Calculated properties

We ran r²SCAN on a Ga atom (bonded to 4 O at 1.79 to 1.88 Å) in amorphous In-Ga-Zn oxide (In:Ga:Zn = 2:1:2) (defect-free, quenched sample 3) (remark: such values missed their lab check; a learned potential made the glass) and found that its ⁷¹Ga QCC (C_Q) is -17.7 MHz and its electric field gradient asymmetry parameter is 0.69.
We ran HSE06 on r2SCAN geometries on a Ga atom (bonded to 4 O; 3.20 Å from the defect) at an O vacancy holding one H (charge +1; as H on metal; the missing O was bonded to 1 Ga and 3 Zn; nearest metals Ga at 1.8 Å, Zn at 1.9 Å, Zn at 2.9 Å, Zn at 3.1 Å and Ga at 3.3 Å) in amorphous InGaZnO4 (cooled at 3 K/ps) (remark: such values missed their lab check; a learned potential made the glass; includes a lasting rearrangement of the glass) and found that its ⁷¹Ga QCC (C_Q) is 31.2 MHz.